crystal; symmetry; system; method; result
Sc3BiTe2; -; (001)-cut slab, film thickness ~12 Å, plane indexed on the ordered lattice, Se replacing the outermost Te atoms; HSE; calculated electronic band gap 0.00 eV
ordered Cd0.5Zn0.5S; Pmm2; neutral Zn antisite on the Cd site (site 2 of 2), 24-atom cell, μi = μi(pure element); r²SCAN; defect formation enthalpy ΔHf -0.36 eV
M-yttrium tantalate; -; (110)-oriented surface, 14.2 Å thick film; HSE; "mean nearest-neighbour (NN) spacing 1.952 Å; film thickness measured between the outermost atomic centers 13.36 Å; shortest interatomic distance 1.838 Å"
HfZr3Nb; P-1; -; r²SCAN; near-Fermi-level density of states (DOS, window half-width ≈ 0.2 eV) 1.168 states/eV per atom